At the PBEsol ΔSCF on r²SCAN+rVV10 geometries level, a surface Pd atom (bonded to 9 Pd, and to Ga of the adsorbate; level with the adsorbate-free surface's top heavy atom; one of 3 alike) beside reacted GaMe3 (split into CH3Ga (on Pd) and 2 × CH3 (on Pd)) on bare Pd(111) (coverage 0.95 per nm²) (remark: its lab check passed, but had no case like this; other products may be lower) shows a core-level Pd 3d5/2 binding energy (from the Fermi level, calibrated to one measured line) of 335.29 eV and a core-level Pd 3d5/2 binding-energy shift (relative to the substrate's own line) of 0.20 eV.
At the r²SCAN+rVV10 level, the band of the Si-O stretch of OH bonded to Si (the higher in wavenumber of 2 such; 2 modes per cell) at the reacting site before the step O-H* + O-Hf(C5H5)(NMe2)2* → (O)2Hf(C5H5)(NMe2)* + HNMe2 (earlier: HfCp(NMe2)3 binds at O-H and loses NMe2 as HNMe2) on amorphous SiO2 with 4.1 OH per nm² (1.5 nm² cell) (remark: such values missed their lab check in r2SCAN+rVV10; one small patch, and a learned potential made the glass) shows a harmonic wavenumber (intensity-weighted mean) of 1002 cm-1 and a harmonic wavenumber with D in place of H of 1007 cm-1.
At the HSE06 ΔSCF on r²SCAN+rVV10 geometries level, an O atom (in ClMoO2; bonded to Mo) of reacted MoO2Cl2 (split into ClMoO2 (on Ga and O) and Cl (on Ga)) on clean β-Ga2O3(010) surface (adsorbed at an areal density of 0.73/nm²) (remark: not checked against measurements; the surface is metastable, as it has a lower form; other products may be lower; less sure, as electrons probably drifted into a level that the hole pulls down) shows a core-level O 1s binding-energy shift (relative to O bonded to Mo in gaseous MoO2Cl2) of -1.44 eV.
At the r²SCAN level, a free-standing 1.87 nm thick (110) film of OsSi (Pm-3m) (9 atomic layers) shows a relaxed interlayer spacing (layers 1 and 2 from the top) of 2.067 Å, a relaxed interlayer spacing (layers 2 and 3 from the top) of 2.077 Å and a relaxed interlayer spacing (layers 3 and 4 from the top) of 2.079 Å.
At the r²SCAN+rVV10//rev-vdW-DF2 level, the ALD surface step BH3* + F* → BH2* + HF* on Ru(0001) with 11.8 nm⁻² of preadsorbed F (simulation cell of 1.02 nm² in the surface plane) (remark: the same calculation in rev-vdW-DF2 missed its lab check on clean surfaces' barriers; only an estimate, as no saddle converged; it binds differently on the clean surface) shows an energy of the transition state less that on the clean surface, both relative to the gas of 2.86 eV.
At the RPBE//r²SCAN+rVV10 level, the etch step *NH + HI(g) → I (held as an anion, near the surface but with no covalent bond to it) + *NH-H (HI splitting its H-I bond) on AlN(10-10), with one NH2 on each top Al and one H on each top N (0.93 nm² cell) (remark: not checked against measurements; other bonds change too) shows a reaction energy (from the separated reactants to the product) of -1.02 eV.
At the r²SCAN level, an O atom (bonded to 1 In, 1 Ga and 2 Zn; 2.83 Å from the defect) at an O vacancy with one H 2.2 Å away (charge -1; as H on metal; the missing O was bonded to 1 In, 1 Ga and 2 Zn; the metals nearest to the vacant site are Ga at 1.7 Å, Zn at 1.8 Å, Zn at 2.3 Å, In at 2.4 Å and Zn at 2.9 Å) in a-InGaZnO4 obtained at a quenching rate of 3 K ps⁻¹ (remark: not checked against measurements; a learned potential made the glass; metals trap two of the electrons, and in HSE06 such forms are almost never as stable as charge +1; without the cell's charged background, about 0.2 eV higher per unit of positive charge; with the core hole its sign may differ) shows an initial-state O 1s binding-energy shift (relative to its element's mean in the defect-free film) of 0.09 eV and an initial-state O 1s binding-energy shift (relative to the same atom without the defect) of -0.03 eV.
According to ωB97M-V/SMD//B3LYP-D4 with 12 explicit outer waters plus a DLPNO-CCSD(T) correction found without them, [ReO3(OH)(H2O)](aq) + H3PO4 ⇌ [ReO3(H2PO4)(H2O)2](aq) (ligand, in any protonation state: phosphate) (remark: not checked against measurements, and ωB97M-V/SMD's mean absolute error on binding constants is 2.5 log units; a species may have a lower form) has a log10 of the equilibrium constant at 25 °C of 1.8.
According to PBEsol, diffusion of the pair of substitutional Ti and a vacancy on Al sites along the Σ5 (310)[001] symmetric tilt grain boundary in L12 Al3Sc (remark: not checked against measurements; not relaxed in its magnetic state) has a segregation energy from the same defect in bulk Al3Sc (negative if bound) of -2.42 eV.
According to r²SCAN, interstitial H (charge -1) in amorphous oxide of In and Zn in the atomic ratio 1:3 (remark: not checked against measurements; a learned potential made the glass; without the cell's charged background, about 0.2 eV higher per unit of positive charge; with the core hole its sign may differ; some sites may ionize in a larger cell; some sites aren't minima in HSE06; some sites include a lasting rearrangement of the glass; most sites probably have a lower form) has an initial-state O 1s binding-energy shift (averaged over the O within 4 Å of the defect, relative to the same atoms without it, mean over 28 sites) of -0.10 eV, an initial-state O 1s binding-energy shift (averaged over the O within 4 Å of the defect, relative to the same atoms without it, lowest of 28 sites) of -0.20 eV and an initial-state O 1s binding-energy shift (averaged over the O within 4 Å of the defect, relative to the same atoms without it, highest of 28 sites) of 0.08 eV.
According to rev-vdW-DF2//r²SCAN+rVV10, the etch step (*GeCl)(*Si)2SiCl + H(g) → (*Si)2SiHCl + *GeCl• (H• breaking the Si-Ge dimer bond, from the Si side) on Si0.5Ge0.5(100)-(2×1), with one Cl on each dimer atom (at a site where one Si atom starts bonded to Cl at 2.05, Si at 2.35, Si at 2.36, Ge at 2.47 Å, 1.22 nm² cell) (remark: not checked against measurements; one random arrangement of the alloy) has a reaction energy (from the separated reactants to the product) of -1.63 eV.
At the PBE0-D3(BJ)/SMD//B3LYP-D4 level, the aqueous cleavage of the Si-Sb bond of SiH2(OH)-SbH2 (a cluster model of antimony-doped silicon) by water (helped by H3PO4) (3 additional explicit water molecules, 1 M etchant, direct pathway without adduct formation) (remark: this method missed its lab check) shows a Gibbs energy of the reactant complex relative to the separated reactants (25 °C) of 18.1 kJ/mol, a Gibbs energy of the first transition state relative to the separated reactants (Si-O forms, Si-Sb breaks and H transfer, 25 °C) of 70.1 kJ/mol, a Gibbs energy of the intermediate relative to the separated reactants (with the bond broken and a new group on the center, 25 °C) of 50.5 kJ/mol, a Gibbs energy of the second transition state relative to the separated reactants (H transfer, 25 °C) of 56.2 kJ/mol and a Gibbs energy of the product complex relative to the separated reactants (25 °C) of -41.4 kJ/mol.
At the rev-vdW-DF2 level, a bilayer of α-In2Se3-type Al2Se3 (fourfold side down) sliding from AbBcA BaAcB to AbBcA CbBaC stacking (sites lettered from the bottom, anions in capitals) (remark: not checked against measurements) shows a lattice constant (fixed at the lone layer's) of 3.765 Å.
According to HSE06 (partly with r²SCAN force constants) + T-matrix and Boltzmann transport, Se on Si's site in diamond cubic Si (Fd-3m) (neutral, 1e20 defects/cm³) (remark: the same calculation in r2SCAN missed its lab check; rough, as its electronic state depends on the k-points; the force constants are rough) has a lattice thermal conductivity at 300 K (free paths limited by boundaries to 20 nm) of 12.5 W/(m K), a lattice thermal conductivity at 300 K (free paths limited by boundaries to 100 nm) of 21.8 W/(m K) and a lattice thermal conductivity at 300 K (free paths limited by boundaries to 1000 nm) of 32.6 W/(m K).
According to HSE06 + transition-state theory with a kT/h prefactor, an N vacancy near the interface of Al2O3 on Al0.25Ga0.75N(0001) (0.9 Å into the Al0.25Ga0.75N from interface 2, the N face, (000-1), of Al0.25Ga0.75N against Al2O3, total charge +2, reaction: H in the N vacancy → the vacancy + H on a nearby anion) (remark: one path at one site in one model; not checked against measurements) has a log10 of the zero-point-corrected forward rate per second (at 125 °C) of -11.6 and a log10 of the zero-point-corrected forward rate per second (at 400 °C) of -1.3.
According to HSE06, N on As's site with added H near the interface of Al2O3 on As-terminated In0.5Ga0.5As(001) (at a depth of 3.8 Å in In0.5Ga0.5As, measured from interface 1 between its upper As-terminated (001) face and Al2O3) (remark: one site in one model; shallow levels aren't counted) has a stable charge across the gap of In0.5Ga0.5As of 1 e.
At the LAK on r²SCAN geometries level, an O atom (bonded to 1 In and 3 Ga; 2.68 Å from the defect) at an O vacancy (charge 0; the missing O was bonded to 2 Ga; nearest metals Ga at 1.7 Å, Ga at 1.7 Å, Zn at 2.7 Å, Ga at 2.9 Å and Zn at 3.1 Å) in non-crystalline In–Ga–Zn oxide with [In]:[Ga]:[Zn] = 1:4:1 (remark: such values missed their lab check; a learned potential made the glass) shows a quadrupole coupling C_Q of ¹⁷O of 3.51 MHz.
According to optB88-vdW//rev-vdW-DF2, CF2C(O)O on O-precovered Ir(111) (5.8 O/nm²) (simulation cell of 1.03 nm² in the surface plane) (remark: the same calculation in rev-vdW-DF2 missed its lab check on clean surfaces) has a formation energy (against H2O(g), CH4(g), HF(g) and H2(g)) of 4.12 eV and a change in adsorption energy from the clean surface (positive if weaker) of 0.29 eV.
At the r²SCAN level, rock salt ZnO with Ge on 2.08% of the cation sites and compensating vacancies on 2.08% of the cation sites (stress-free, one quasi-random Zn46GeO48 cell) (remark: the same calculation in HSE06 missed its lab check) shows a calculated band gap (counting any defect levels) of 1.5 eV.
At the r²SCAN level, Ir-for-Ti substitution in amorphous Ti47N33O20 (site average) (remark: not checked against measurements; a learned potential made the glass; some hops don't start from their lowest state; only 2 sites gave a value; sites were chosen for an easy hop of the host's atom) shows a binding energy to a neighbouring Ti vacancy (positive if they attract) of -0.01 eV and an activation energy of the vacancy hop relative to Ti's own (barrier difference less binding) of 0.19 eV.
According to r²SCAN on HSE06 geometries, the (Ge_Ga–V_N) defect complex in GaN (charge +1, spin 1/2, about C3v symmetry, nucleus: Ga with 3 N at 1.94 Å, 3.19 Å from the atom with the most spin, mean of 3 alike) has a quadrupole coupling eQVzz/h of ⁶⁹Ga of 43.4 MHz and a net spin on the atom (in its Voronoi cell) of 0.086 electrons.
At the HSE06//r²SCAN+rVV10 level, the reaction 1/2 H2(g) → H(surface) on H adsorbed on clean GaAs(110), coverage 8.9 nm⁻² (lateral cell area of 1.35 nm²) (remark: r2SCAN+rVV10 missed its lab check on metals) shows a mean reaction energy (from zero up to this coverage) of -0.15 eV and a mean reaction energy (from 5.9 per nm² up to this coverage) of -0.22 eV.
At the DD-PBE0 on HSE06 geometries level, the (Ca_Zr–H_i) defect complex in baddeleyite (ZrO2) (charge 0, spin 1/2, about C1 symmetry, nucleus: Zr with 7 O at 2.09 to 2.17 Å, 2.09 Å from the atom with the most spin) (remark: this charge is never the stable one; the isotropic part lacks core polarization) shows an axial ⁹¹Zr hyperfine coupling b (A∥ = a + 2b) of -0.69 MHz.
At the r²SCAN+rVV10 on rev-vdW-DF2 geometries level, an ordered monolayer of the amine C8H19N (R-NH2 → RNH2*, R = octyl) on (111) face of bare nickel (surface density 5.5 molecules per nm², 2 in each cell) (remark: this kind of calculation missed its lab check; such changes were mostly too negative; not every molecule is bonded to the surface) shows a change in work function on coating of -2.12 eV.
At the PBE0-D3(BJ)/SMD//B3LYP-D4 level, the aqueous cleavage of the B-O bond of B(OH)F-OSi(OH)3 (a cluster model of borosilicate glass) by F⁻ with NH4⁺ (3 additional explicit water molecules, 1 M preassociated etchant, associative pathway) (remark: this method missed its lab check; the change with temperature is unreliable; rough, as its top isn't a saddle) shows a log10 of the Eyring rate per bond in s⁻¹ (80 °C, 1 mol/L of preassociated etchant) of 1.4.
At the harmonic transition-state theory on r²SCAN+rVV10//rev-vdW-DF2 level, the decomposition of surface-bound MoO2I2 to surface-bound MoOI2 and O on Mo(110) with 7.1 coadsorbed CH3 per nm² (simulation cell of 1.12 nm² in the surface plane) (remark: the same calculation in rev-vdW-DF2 missed its lab check on clean surfaces' barriers; the saddle has no imaginary mode on a rigid slab; may be too fast, as any rise to the separated fragments isn't counted) shows a log10 of the forward rate constant in s⁻¹ (200 °C) of 5.9, a log10 of the forward rate constant in s⁻¹ (300 °C) of 7.1, a log10 of the forward rate constant in s⁻¹ (400 °C) of 8.0 and a log10 of the reaction probability per collision from the gas (300 °C, if the layer doesn't block it) of 0.0.
At the PBEsol on HSE06 geometries level, the (La_Hf–Y_Hf) defect complex in baddeleyite-type HfO2 (charge -1, spin 1/2, about C1 symmetry, nucleus: La with 7 O at 2.24 to 2.44 Å, part of the defect, 2.3 Å from the atom with the most spin) (remark: this charge is never the stable one; the isotropic part lacks core polarization) shows an isotropic ¹³⁹La hyperfine coupling a of 126 MHz and an axial ¹³⁹La hyperfine coupling b (A∥ = a + 2b) of 59.9 MHz.
According to harmonic transition-state theory on RPBE//rev-vdW-DF2, the reaction Sc(Me-amd)2* + H* → Sc(Me-amd)* + HMe-amd* on Sc/Si-terminated ScSi(010) (axes c < a < b) (HMe-amd: N,N'-dimethylacetamidine, Me-amd: N,N'-dimethylacetamidinate) (remark: the saddle is only one stage's, and another may be higher; DFT didn't follow the whole path) has a log10 of the forward rate constant in s⁻¹ (200 °C, per site at unit coverages) of -16.5, a log10 of the forward rate constant in s⁻¹ (300 °C, per site at unit coverages) of -11.4, a log10 of the forward rate constant in s⁻¹ (400 °C, per site at unit coverages) of -7.8 and a log10 of the backward rate constant in s⁻¹ (300 °C, per site at unit coverages) of 8.9.
At the HSE06 level, Nb_Si in 4H-SiC (4H polytype, charge 0, spin 1/2, on the quasi-cubic site of Si, about C1 symmetry, nucleus: Si with 4 C at 1.85 to 1.89 Å, 3.11 Å from the atom with the most spin) (remark: not fully relaxed) shows a net spin on the atom (in its Voronoi cell) of 0.013 electrons, a net s spin on the atom (in its PAW sphere) of 0.005 electrons and a net p spin on the atom (in its PAW sphere) of 0.006 electrons.
At the r²SCAN+rVV10 on rev-vdW-DF2 geometries level, an ordered monolayer of the amine C6H7N (R-NH2 → RNH2*, R = phenyl) on (0001) face of bare titanium (surface density 3.85 molecules per nm², 2 in each cell) (remark: this kind of calculation missed its lab check; r2SCAN+rVV10's magnetism here may be an artefact; such changes were mostly too negative; not every molecule is bonded to the surface; a ring has leant over, and binds through its carbons; without spin, though the layer may be magnetic) shows a change in work function on coating of -1.59 eV.
According to r²SCAN, an In atom (bonded to 5 O; 3.77 Å from the defect) (the higher in shift of 2 such) at interstitial H (charge -1; as H on metal; nearest metals Ga at 1.6 Å, In at 2.0 Å, Zn at 3.0 Å, Ga at 3.1 Å and In at 3.5 Å) in non-crystalline In–Ga–Zn oxide with [In]:[Ga]:[Zn] = 2:3:1 (remark: not checked against measurements; a learned potential made the glass; usually not the lowest form at this charge; includes a lasting rearrangement of the glass; without the cell's charged background, about 0.2 eV higher per unit of positive charge; with the core hole its sign may differ) has an initial-state In 1s binding-energy shift (relative to its element's mean in the defect-free film) of 0.04 eV and an initial-state In 1s binding-energy shift (relative to the same atom without the defect) of -0.20 eV.
At the r²SCAN with semicore states level, an O atom (bonded to 3 In and 1 Ga at 1.97 to 2.34 Å) in amorphous oxide of In and Ga in the atomic ratio 3:1 (quenched structure 8, no defects) (remark: such values missed their lab check; a learned potential made the glass; the sign means little, as η is near 1) shows a quadrupole coupling C_Q of ¹⁷O of 2.02 MHz.